{"formula": "Rb3RhH6", "sg": "Fm-3m", "xc": "PET-MAD-S 1.6 (machine-learned potential)", "bulk modulus B0 [GPa]": 26}
{"formula": "ZnPd4Hf", "sg": "F-43m", "xc": "DFT (PBEsol)", "bulk modulus B0 [GPa]": 178}
{"formula": "PtCdBa", "sg": "P4/nmm", "xc": "DFT (PBEsol)", "bulk modulus B0 [GPa]": 50}
{"formula": "WTa2Si2C5", "sg": "P3m1", "xc": "PET-OMat-S (machine-learned potential)", "bulk modulus B0 [GPa]": 203}
{"formula": "wurtzite cadmium(II) oxide", "sg": "P63mc", "case": "optimized starting from the Cmc2_1 phase", "xc": "DFT (PBEsol)", "bulk modulus B0 [GPa]": 103, "measured": "CdO (Fm-3m): bulk modulus 140 GPa"}
{"formula": "AgRu4Ir", "sg": "P3m1", "case": "lattice fixed to that of IrCo4Ag", "xc": "MACE-MPA-0 (machine-learned potential)", "bulk modulus B0 [GPa]": 534}
{"formula": "In6P4SbAs", "sg": "C222", "xc": "GFN1-xTB (tight binding)", "bulk modulus B0 [GPa]": 61}
{"formula": "GaAl5NP3As2", "sg": "Pm", "xc": "DFT (PBEsol)", "bulk modulus B0 [GPa]": 87}
{"formula": "MnGeCl4", "sg": "C2/m", "xc": "r²SCAN+rVV10", "bulk modulus B0 [GPa]": 23}
{"formula": "MnCu2SiS3Se", "sg": "Cm", "case": "lattice fixed to that of Cu2CdSiS3Se", "xc": "DFT (PBEsol)", "bulk modulus B0 [GPa]": 67}
{"formula": "Ga2CuHf", "sg": "Cmcm", "xc": "r2SCAN meta-GGA", "bulk modulus B0 [GPa]": 130}
{"formula": "Rb2CaCl2Br2", "sg": "I4/mmm", "xc": "DFT (PBEsol)", "bulk modulus B0 [GPa]": 19}
{"formula": "Ga3Al5N7Sb", "sg": "P3m1", "xc": "PET-MAD-S 1.6 (machine-learned potential)", "bulk modulus B0 [GPa]": 125}
{"formula": "TaI3Br", "sg": "C2/m", "xc": "DFT-LDA", "bulk modulus B0 [GPa]": 24}
{"formula": "AlPt2Si", "sg": "P21/m", "xc": "MACE-MPA-0 (machine-learned potential)", "bulk modulus B0 [GPa]": 166}
{"formula": "Ga2CuTi", "sg": "Cmcm", "xc": "r2SCAN meta-GGA", "bulk modulus B0 [GPa]": 126}
{"formula": "Pb2ZnBeAs4", "sg": "I-42m", "xc": "MACE-MPA-0 (machine-learned potential)", "bulk modulus B0 [GPa]": 59}
{"formula": "CsAgSe", "sg": "Cmcm", "xc": "DFT (PBEsol)", "bulk modulus B0 [GPa]": 14}
{"formula": "PtTiS2Se2", "sg": "P-3m1", "xc": "rev-vdW-DF2", "bulk modulus B0 [GPa]": 43}
{"formula": "Re4W2Ta", "sg": "I4mm", "xc": "PET-MAD-S 1.6 (machine-learned potential)", "bulk modulus B0 [GPa]": 241}
{"formula": "Fe2NbB4", "sg": "Immm", "xc": "SevenNet-0 (machine-learned potential)", "bulk modulus B0 [GPa]": 259}
{"formula": "GaIn3P4", "sg": "I-42m", "xc": "r2SCAN meta-GGA", "bulk modulus B0 [GPa]": 72}
{"formula": "PdTa", "sg": "P4/mmm", "xc": "r2SCAN meta-GGA", "bulk modulus B0 [GPa]": 222}
{"formula": "InB4N5", "sg": "I-4", "xc": "DFT (PBEsol)", "bulk modulus B0 [GPa]": 304}